Calculated properties

[MACE-MPA-0 (machine-learned potential)] ZnCuMo2O8 (P-1) (remark: doubtful: the cell and its end members may not have kept one structure): mixing enthalpy with respect to C2/c CuMoO4 and C2/c ZnMoO4 = 2.839 meV atom⁻¹